Simulation summary

| formula | space group | system | functional | remark | result |
|---|---|---|---|---|---|
| Sc3InAl2N6 | Amm2 | -1.2% uniaxial strain along [010] | PBEsol | - | energy relative to the unstrained structure 1.624 meV per atom; applied uniaxial stress (σ > 0 for tension) -3.869 GPa |
| CrF₆ | R3̄ | (112̄0) in-plane biaxial strain of +0.75% | rev-vdW-DF2 | - | energy relative to the unstrained structure -0.346 meV per atom; average in-plane normal stress (+ tensile, − compressive) 0.192 GPa |
| PbZrO₃ | Amm2 | +4.5% shear, axes [100] and [010] | PET-MAD-S 1.6 (machine-learned potential) | - | energy relative to the unstrained structure 6.623 meV per atom; tangential stress 3.209 GPa |
| stannite-type Cu₂CdSnTe₄ | - | +1% axial strain in the [110] direction | vdW-DF2 | - | energy relative to the unstrained structure 0.397 meV per atom; applied uniaxial stress (σ > 0 for tension) 0.390 GPa |
| Y₂Zn₁₇ | R3̄m | (0001) in-plane biaxial strain of -1.2% | MACE-MPA-0 (machine-learned potential) | - | energy relative to the unstrained structure 2.521 meV per atom; average in-plane normal stress (+ tensile, − compressive) -2.172 GPa |
| CdHg₃Zn₃Te₇ | R3m | (0001) in-plane biaxial strain of +2.4% | r2SCAN | - | energy relative to the unstrained structure 8.835 meV per atom; average in-plane normal stress (+ tensile, − compressive) 1.787 GPa |
| NaLiGeTeO₆ | R3 | (0001) in-plane biaxial strain of +2% | PET-MAD-S 1.6 (machine-learned potential) | - | energy relative to the unstrained structure 9.728 meV per atom; average in-plane normal stress (+ tensile, − compressive) 6.512 GPa |
| Sn₄SiGe₃ | R3m | [0001] axis strained by +1.5%, remaining dimensions unchanged | MACE-MPA-0 (machine-learned potential) | - | energy relative to the unstrained structure 1.636 meV per atom; applied uniaxial stress (σ > 0 for tension) 1.196 GPa |
| TiWCo₉Cu | R3m | [11̄00] axis strained by +1.5%, remaining dimensions unchanged | EAM (force field) | - | energy relative to the unstrained structure 1.645 meV per atom; applied uniaxial stress (σ > 0 for tension) 2.920 GPa |
| Sr₂Cu₃O₅ | Immm | -2.25% biaxial (001) strain at constant perpendicular cell length | PBEsol | doubtful | energy relative to the unstrained structure 12.75 meV per atom |
| Rb₂Cu₂STe | Amm2 | [010] axis strained by +3%, remaining dimensions unchanged | PBEsol | - | energy relative to the unstrained structure 1.216 meV per atom; applied uniaxial stress (σ > 0 for tension) 0.640 GPa |
| FePd6Ni2 | Fmmm | +1.2% biaxial strain in the (001) plane | PET-OMat-S (machine-learned potential) | - | energy relative to the unstrained structure 2.155 meV per atom; average in-plane normal stress (+ tensile, − compressive) 2.003 GPa |
| Ca4Co3Ir3Pb2 | R-3m | +2% biaxial strain in the (0001) plane | SevenNet-0 (machine-learned potential) | - | energy relative to the unstrained structure 7.359 meV per atom; average in-plane normal stress (+ tensile, − compressive) 2.918 GPa |
| YWAs₃ | P2₁/m | (001) in-plane biaxial strain of -1% | PBEsol | - | energy relative to the unstrained structure 1.046 meV per atom; average in-plane normal stress (+ tensile, − compressive) -0.514 GPa |
| ZrTiSi₄ | P1̄ | +4.5% shear, axes [100] and [010] | PET-OMAD-S (machine-learned potential) | - | energy relative to the unstrained structure 6.678 meV per atom; tangential stress 3.113 GPa |
| Cs2NaYbCl6 | Fm-3m | +2.4% biaxial strain in the (001) plane, other dimensions held | PET-OMat-S (machine-learned potential) | - | energy relative to the unstrained structure 4.217 meV per atom; average in-plane normal stress (+ tensile, − compressive) 0.823 GPa |